Computed values

Task: estimate the DFT-PBEsol result for LaB6 [Pm-3m] (+3% biaxial strain in the (001) plane, other dimensions held).
Answer: average DOS within approximately ±0.2 eV of the Fermi level 0.138 states/eV per atom, elastic strain energy 26.81 meV atom⁻¹ and average in-plane normal stress (+ tensile, − compressive) 13.44 GPa

Task: estimate the r2SCAN+rVV10 result for W$_{3}$Pt [#65] (under 4.5 GPa).
Answer: average DOS within approximately ±0.2 eV of the Fermi level 0.490 states/eV per atom and average Fermi velocity 6.025 10⁵ m/s